DFT results

DFT (r2SCAN) run on Cu4Ga3Zn2 (space group C2/m, #12) finished: width of the hyperbolic region = 0.00 eV, mean imaginary part of the interband dielectric function from 800 to 2500 nm = 40
DFT (r2SCAN) run on CuLa3Zn2 (space group P4/mmm, #123) finished: width of the hyperbolic region = 0.00 eV, mean imaginary part of the interband dielectric function from 800 to 2500 nm = 29
DFT (r2SCAN) run on La4Pt2Ag5 (space group P2/m) finished: width of the hyperbolic region = 0.00 eV, mean imaginary part of the interband dielectric function from 800 to 2500 nm = 37
DFT (r2SCAN) run on SrLaMg6 (space group Amm2) finished: width of the hyperbolic region = 0.00 eV, mean imaginary part of the interband dielectric function from 800 to 2500 nm = 41
DFT (r2SCAN) run on Sc2PtZn (space group P4/mmm) finished: width of the hyperbolic region = 0.00 eV, mean imaginary part of the interband dielectric function from 800 to 2500 nm = 23
DFT (r2SCAN) run on AuMg2Sn (space group P4/mmm, #123) finished: width of the hyperbolic region = 0.00 eV, mean imaginary part of the interband dielectric function from 800 to 2500 nm = 26
DFT (r2SCAN) run on BaPt2In2 (space group P4/nmm) finished: width of the hyperbolic region = 0.00 eV, mean imaginary part of the interband dielectric function from 800 to 2500 nm = 35
DFT (r2SCAN) run on GaIr2Mg8 (space group C2/m, #12) finished: width of the hyperbolic region = 0.00 eV, mean imaginary part of the interband dielectric function from 800 to 2500 nm = 44
DFT (r2SCAN) run on Ga2Ir4La3 (space group C2/m, #12) finished: width of the hyperbolic region = 0.00 eV, mean imaginary part of the interband dielectric function from 800 to 2500 nm = 35
r2SCAN+rVV10 run on Se6SrTa3 (space group P63/mcm, #193) finished: width of the hyperbolic region = 0.11 eV, mean imaginary part of the interband dielectric function from 800 to 2500 nm = 0.01
DFT (r2SCAN) run on Mg6Pd2Rh (space group P-3m1, #164) finished: width of the hyperbolic region = 0.00 eV, mean imaginary part of the interband dielectric function from 800 to 2500 nm = 40
DFT (r2SCAN) run on GeMgPt2 (space group Cmcm, #63) finished: width of the hyperbolic region = 0.00 eV, mean imaginary part of the interband dielectric function from 800 to 2500 nm = 29
DFT (r2SCAN) run on LaMg2Ni2 (space group I4/mmm, #139) finished: width of the hyperbolic region = 0.00 eV, mean imaginary part of the interband dielectric function from 800 to 2500 nm = 39
DFT (r2SCAN) run on Al3GaZn (space group P21/m, #11) finished: width of the hyperbolic region = 0.00 eV, mean imaginary part of the interband dielectric function from 800 to 2500 nm = 103
DFT (r2SCAN) run on Au2Mg8Ni (space group C2/m, #12) finished: width of the hyperbolic region = 0.00 eV, mean imaginary part of the interband dielectric function from 800 to 2500 nm = 36
DFT (r2SCAN) run on BiMg4Pd (space group C2/c, #15) finished: width of the hyperbolic region = 0.00 eV, mean imaginary part of the interband dielectric function from 800 to 2500 nm = 40